Simulation summary

HSE gives a Ga vacancy next to B replacing Ga (V_{Ga}–B_{Ga}) in wurtzite GaN in P6_3mc, No. 186 (charge -2, spin 1/2, about C1 symmetry, nucleus: Ga with 4 N at 1.93 to 2.00 Å, 2.0 Å from the atom with the most spin) (remark: the isotropic part lacks core polarization) an isotropic hf interaction constant a of ⁶⁹Ga of -95.4 MHz and a Ga-69 dipolar hyperfine constant A_dip (A∥ = A_iso + 2A_dip) of -2.99 MHz.